First-principles data

According to HSE06, 6H-Ba4Ta2O9 [P6_3/m, No. 176] (+1.2% uniaxial strain along [1-100]) has a calculated band-gap energy of 5.6 eV.
According to PBEsol+DMFT, orthorhombic NbWB2 [Amm2, No. 38] has a long-time d-shell moment in the paramagnet (maximum over sites) of 0.095 μB, a highest instantaneous on-site magnetic moment of the d electrons of 1.677 μB and a quasiparticle mass enhancement of 1.032.
According to r2SCAN+rVV10, orthorhombic Mn3In2Si [Cmmm, No. 65] has a volume per atom of 16 Å³ per atom.
At the LDA level, HfTa6P4 [P-6m2] shows a density of states N(E) averaged over approximately EF ± 0.4 eV of 0.676 states/eV per atom.
According to MACE-MPA-0 (machine-learned potential), trigonal Co2NiPt3 [P3m1, No. 156] has a bulk modulus of 224 GPa.
At the r²SCAN level, hexagonal LaGe (lanthanum monogermanide) [P6_3/mmc, No. 194] (started as NiAs type) shows a density of states N(E) averaged over approximately EF ± 0.2 eV of 1.172 states/eV per atom and a ΔE relative to Cmcm of 368.8 meV atom⁻¹.
According to LDA, tetragonal AgInGeSe4 [I-4, No. 82] (remark: doubtful: it includes the strain energy of another functional's geometry) has a formation energy per atom of -0.3 eV per atom.
At the PBEsol level, tetragonal Fe4CoGa5 [P4/mmm, No. 123] shows a theoretical density of 9.041 g/cc, a mean nearest-neighbour (NN) spacing of 2.468 Å, an a-axis length of 2.851 Å, a unit-cell edge length c of 14.26 Å and a mean distance between the cobalt site and the 14 closest atoms of 2.632 Å.
At the PBEsol level, Mg2SSe [C2/c] shows a total-energy difference E − E(ordered Pmmn) of 0.211 meV atom⁻¹.
At the SevenNet-0 (machine-learned potential) level, AgIn2Bi [R3m] shows a bulk modulus of 42 GPa.
At the SevenNet-0 (machine-learned potential) level, rhombohedral LiIrF6 [R-3m, No. 166] (remark: without LO-TO splitting) shows a highest-frequency Γ mode without LO–TO splitting of 639 cm⁻¹.
According to GFN1-xTB (tight binding), Ga2Al3NP4 [R3m] has a volume per atom of 20 Å³ per atom.